When NiPdCo2 in R-3m, #166 is calculated with MACE-MPA-0 (machine-learned potential), the arithmetic mean of the Voigt and Reuss shear moduli is 76.95 GPa, the aggregate Young's modulus Y (VRH) is 202.8 GPa, the elastic stiffness coefficient c11 is 325.7 GPa, the elastic stiffness coefficient c12 is 141.9 GPa, the elastic stiffness coefficient c13 is 108.0 GPa and the elastic stiffness coefficient c33 is 305.7 GPa.
When neutral interstitial Ti in TiSiC2 in R3m, #160 (28-atom cell, chemical potentials of the pure elements) is calculated with PBE, the defect formation energy is 1.54 eV.
When a neutral missing In atom (site 2 of 2) in Al2InSb3 in P1, #1 (24-atom cell, chemical potentials of the pure elements) is calculated with PBE (remark: doubtful), the defect formation energy is 2.29 eV.
When ZnHgCd2S4 in P3m1, #156 is calculated with MACE-MPA-0 (machine-learned potential), the bulk elastic modulus is 52 GPa.
When the (11-20) surface of ferroelectric LiTaO3 in R3c (7.7 Å film) is calculated with RPBE, the CBM depth below vacuum is 3.87 eV.
We ran PBE+D4 on a (001) slab of orthorhombic InS (film 5.9 angstroms in thickness) and found that its CBM depth below vacuum is 4.67 eV.
When a (110) slab of B2 AlSc (film 21.3 angstroms in thickness) is calculated with PBEsol, the average nearest-neighbor distance is 2.889 Å, the separation of the film's two opposite outermost atomic planes is 19.30 Å and the minimum interatomic distance is 2.858 Å.
When bct Si in I4/mmm, #139 is calculated with GFN1-xTB (tight binding), the elastic stiffness coefficient c44 is 36.02 GPa.